{"formula": "product complex of the gas-phase protolysis Cu(dmap)2 + HCOOH → Cu(HCOO)(dmap) + Hdmap", "case": "doublet; Hdmap: 1-dimethylamino-2-propanol, dmap: 1-dimethylamino-2-propoxide", "xc": "r2SCAN-D4//ωB97X-D3(BJ)", "remark": "not checked against measurements", "enthalpy minus the summed enthalpies of the isolated reactants, all at 298 K [kJ/mol]": -105.1}
{"formula": "the product complex of the gas-phase ligand exchange TiHBr3 + AlH3 → TiH2Br2 + AlH2Br", "case": "singlet", "xc": "PW6B95-D3(BJ)//ωB97X-D3(BJ)", "remark": "not checked against measurements", "enthalpy minus the summed enthalpies of the isolated reactants, all at 298 K [kJ/mol]": -116.2}
{"formula": "initial complex formed between RhCl3 and H2O in the gas phase before the oxidative-addition step that yields RhH(OH)Cl3", "case": "spin-zero state", "xc": "ωB97M-V//ωB97X-D3(BJ)", "remark": "not checked against measurements; a ground state's spin is unsure", "enthalpy minus the summed enthalpies of the isolated reactants, all at 298 K [kJ/mol]": -101.6}
{"formula": "the product complex of the gas-phase ligand exchange MoF6 + In(CH3)3 → Mo(CH3)F5 + In(CH3)2F", "case": "singlet", "xc": "r2SCAN-D4//ωB97X-D3(BJ)", "remark": "not checked against measurements", "enthalpy minus the summed enthalpies of the isolated reactants, all at 298 K [kJ/mol]": -116.4}
{"formula": "entrance-channel complex for gas-phase formation of Mo(SiH2Br)Br3 from MoBr4 and SiH2 by insertion", "case": "triplet state", "xc": "ωB97M-V//ωB97X-D3(BJ)", "remark": "not checked against measurements", "enthalpy minus the summed enthalpies of the isolated reactants, all at 298 K [kJ/mol]": -102.3}
{"formula": "product complex (PC) for InFI2 + HI → InI3 + HF (protolysis, gas phase)", "case": "spin-zero state", "xc": "r2SCAN-D4//ωB97X-D3(BJ)", "remark": "not checked against measurements", "enthalpy minus the summed enthalpies of the isolated reactants, all at 298 K [kJ/mol]": -106.9}
{"formula": "pre-reactive complex for the protonolysis reaction Ta(CH3)3(OH)Cl + H2O → Ta(CH3)3(OH)2 + HCl in the gas phase", "case": "spin-zero state", "xc": "PW6B95-D3(BJ)//ωB97X-D3(BJ)", "remark": "not checked against measurements", "enthalpy minus the summed enthalpies of the isolated reactants, all at 298 K [kJ/mol]": -20.7}
{"formula": "pre-reactive complex for the protonolysis reaction Al(CH3)2Cl + PH3 → Al(CH3)(PH2)Cl + CH4 in the gas phase", "case": "spin-zero state", "xc": "r2SCAN-D4//ωB97X-D3(BJ)", "remark": "not checked against measurements", "enthalpy minus the summed enthalpies of the isolated reactants, all at 298 K [kJ/mol]": -52.6}
{"formula": "pre-reactive complex for the protonolysis reaction WO(CH3O)Cl3 + CH3OH → WO(CH3O)2Cl2 + HCl in the gas phase", "case": "spin-zero state", "xc": "r2SCAN-D4//ωB97X-D3(BJ)", "remark": "not checked against measurements", "enthalpy minus the summed enthalpies of the isolated reactants, all at 298 K [kJ/mol]": -67.3}
{"formula": "product complex of the gas-phase ligand exchange Zr(N(CH3)2)4 + Al(CH3)3 → Zr(N(CH3)2)3(CH3) + Al(N(CH3)2)(CH3)2", "case": "spin-zero state", "xc": "r2SCAN-D4//ωB97X-D3(BJ)", "remark": "not checked against measurements", "enthalpy minus the summed enthalpies of the isolated reactants, all at 298 K [kJ/mol]": -145.1}
{"formula": "the product complex of the gas-phase abstraction WO2Cl2 + SiCl3 → WO2Cl + SiCl4", "case": "doublet", "xc": "ωB97M-V//ωB97X-D3(BJ)", "remark": "not checked against measurements; strong spin-orbit coupling is left out", "enthalpy minus the summed enthalpies of the isolated reactants, all at 298 K [kJ/mol]": -43.3}
{"formula": "reactant complex of the gas-phase oxidative addition Rh(C2H4)2(acac) + PH3 → RhH(C2H4)2(acac)(PH2)", "case": "singlet; acac: acetylacetonate", "xc": "PBE0-D3(BJ)//ωB97X-D3(BJ)", "remark": "not checked against measurements", "enthalpy minus the summed enthalpies of the isolated reactants, all at 298 K [kJ/mol]": -49.9}
{"formula": "reactant complex of the gas-phase protolysis TaHCp2Cl2 + HCl → TaCp2Cl3 + H2", "case": "spin-zero state", "xc": "r2SCAN-D4//ωB97X-D3(BJ)", "remark": "not checked against measurements", "enthalpy minus the summed enthalpies of the isolated reactants, all at 298 K [kJ/mol]": -38.0}
{"formula": "the product complex of the gas-phase ligand exchange MoH2(O)Cl2 + AlH3 → MoH3(O)Cl + AlH2Cl", "case": "singlet", "xc": "PBE0-D3(BJ)//ωB97X-D3(BJ) (ωB97X-V for some structures)", "remark": "not checked against measurements", "enthalpy minus the summed enthalpies of the isolated reactants, all at 298 K [kJ/mol]": -222.9}
{"formula": "product complex of the gas-phase protolysis Rh(EtCp)(cod) + HI → Rh(cod)I + EtCpH", "case": "singlet; EtCpH: 1-ethylcyclopentadiene, cod: 1,5-cyclooctadiene", "xc": "PW6B95-D3(BJ)//ωB97X-D3(BJ)", "remark": "not checked against measurements", "enthalpy minus the summed enthalpies of the isolated reactants, all at 298 K [kJ/mol]": -41.9}
{"formula": "post-reaction complex of the gas-phase protolysis RhF6 + (CH3)3CNH2 → Rh((CH3)3CNH)F5 + HF", "case": "quartet state", "xc": "PBE0-D3(BJ)//ωB97X-D3(BJ)", "remark": "not checked against measurements", "enthalpy minus the summed enthalpies of the isolated reactants, all at 298 K [kJ/mol]": -250.1}
{"formula": "product complex of the gas-phase ligand exchange Ti(N(CH3)2)2Cl2 + Zn(C2H5)2 → Ti(N(CH3)2)2(C2H5)Cl + Zn(C2H5)Cl", "case": "spin-zero state", "xc": "r2SCAN-D4//ωB97X-D3(BJ)", "remark": "not checked against measurements", "enthalpy minus the summed enthalpies of the isolated reactants, all at 298 K [kJ/mol]": -44.0}
{"formula": "prereaction complex for the ligand exchange RhF6(g) + BCl3(g) → RhClF5(g) + BCl2F(g)", "case": "quartet state", "xc": "PW6B95-D3(BJ)//ωB97X-D3(BJ)", "remark": "not checked against measurements", "enthalpy minus the summed enthalpies of the isolated reactants, all at 298 K [kJ/mol]": -112.0}
{"formula": "the reactant complex of the gas-phase insertion SiHCl3 + GeH2 → GeH2ClSiHCl2", "case": "singlet", "xc": "ωB97M-V//ωB97X-D3(BJ)", "remark": "not checked against measurements", "enthalpy minus the summed enthalpies of the isolated reactants, all at 298 K [kJ/mol]": -27.3}
{"formula": "intermediate of the gas-phase abstraction MoI4 + CH3 → MoI3 + CH3I", "case": "quartet, with both the old and the new bonds, off the path", "xc": "r2SCAN-D4//ωB97X-D3(BJ)", "remark": "not checked against measurements", "enthalpy minus the summed enthalpies of the isolated reactants, all at 298 K [kJ/mol]": -12.8}
{"formula": "the reactant complex of the gas-phase addition WOF4 + HF → W(OH)F5", "case": "singlet", "xc": "ωB97M-V//ωB97X-D3(BJ)", "remark": "not checked against measurements", "enthalpy minus the summed enthalpies of the isolated reactants, all at 298 K [kJ/mol]": -39.3}
{"formula": "entrance-channel complex for gas-phase formation of Al(SiHClF)F2 from AlF3 and SiHCl by insertion", "case": "spin-zero state", "xc": "PBE0-D3(BJ)//ωB97X-D3(BJ)", "remark": "not checked against measurements", "enthalpy minus the summed enthalpies of the isolated reactants, all at 298 K [kJ/mol]": -133.3}
{"formula": "prereaction complex for the ligand exchange VOCl3(g) + AlH(CH3)2(g) → VH(O)Cl2(g) + Al(CH3)2Cl(g)", "case": "spin-zero state", "xc": "PW6B95-D3(BJ)//ωB97X-D3(BJ)", "remark": "not checked against measurements", "enthalpy minus the summed enthalpies of the isolated reactants, all at 298 K [kJ/mol]": -85.9}
{"formula": "complex of Hf(CH3O)(CH3)3 with Al(CH3O)(CH3)2 formed when Hf(CH3O)2(CH3)2 and Al(CH3)3 exchange ligands in the gas phase", "case": "spin-zero state", "xc": "PBE0-D3(BJ)//ωB97X-D3(BJ)", "remark": "not checked against measurements", "enthalpy minus the summed enthalpies of the isolated reactants, all at 298 K [kJ/mol]": -127.9}